Crystal	Space group	Case	Theory	Remark	Result
orthorhombic BiNO$_{2}$F$_{6}$	Cmmm	at a pressure of 6 GPa	SevenNet-l3i5+D3(BJ) (machine-learned potential)	without LO-TO splitting	highest-frequency Γ mode without LO–TO splitting 2504 cm^-1
monoclinic Ta$_{2}$Li	P2$_{1}$/m	-	HSE	-	atomic volume 18.0 Å^3/atom
monoclinic KSeO$_{2}$Cl	P2$_{1}$/m	-	r²SCAN	-	wavenumber of the lowest-lying optical phonon at the Brillouin zone centre (negative if imaginary) -27.41 cm^-1; average high-frequency dielectric constant 3.645; direction-averaged n(0) 1.909
hexagonal TaMo$_{2}$C	P6$_{3}$/mmc	-	HSE	-	near-Fermi-level density of states (DOS, window half-width ≈ 0.2 eV) 0.553 states/eV per atom
trigonal Ir$_{2}$Al$_{2}$Ge	P$\bar{3}$m1	-	HISS	-	bulk modulus B$_{0}$ 211 GPa
ZnAl2SeTe3	P1	-	r²SCAN	without LO-TO splitting	highest-frequency Γ mode without LO–TO splitting 346 cm^-1
rhombohedral Cd$_{5}$S$_{2}$Se$_{2}$Te	R3m	-	HISS	-	computed lowest direct bandgap 1.107 eV; directional harmonic mean hole mass ⟨1/m$_{h}$*⟩⁻¹ 0.346 m₀
orthorhombic gallium tantalate	Cmmm	-	PET-OMat-S (machine-learned potential)	-	VRH shear modulus G 96.68 GPa; Young's modulus E in the Hill approximation 245.9 GPa; polycrystalline Poisson's ratio ν (Hill average) 0.272; aggregate compressional wave velocity V$_{P}$ 6.334 km/s; transverse acoustic velocity v$_{T}$ in polycrystalline form 3.546 km/s; Debye temperature from elastic constants 523.2 K
trigonal lanthanum yttrium oxide	P$\bar{3}$m1	at a pressure of 5 GPa	GGA-PBEsol	-	computed band-gap energy 3.82 eV
rhombohedral LiAl$_{2}$BiO$_{6}$	R3	-	r²SCAN	-	ΔH$_{f}$ -2.24 eV/atom
Ba3As2P4N8O6	P-1	+2.4% uniaxial strain along [001]	rev-vdW-DF2	-	atomic volume 14.2 Å^3/atom
tetragonal Cd$_{2}$HgSTe$_{2}$	I$\bar{4}$m2	-	DFT-LDA	-	ΔH$_{f}$ -0.34 eV/atom